DFT results

Formula, Space group, System, Method, Remark, Result
Si(111) whose top-layer Si atoms each carry one H, -, "etch step (*Si)3SiH + H2O(g) + H2O(g) → (*Si)3Si(OH) + H2(g) + H2O(g) (H2O replacing H, with a second H2O as the proton's relay), cell area 1.15 nm²", r2SCAN+rVV10, -, d(Si–O) of the new bond in the product 1.66 Å
α-Ga2O3, R-3c, Na on Ga's site, DD-RSH-CAM, the host's gap may be too wide, ε(1-/2-) − Ev 2.29 eV; Ec − ε(1-/2-) 3.60 eV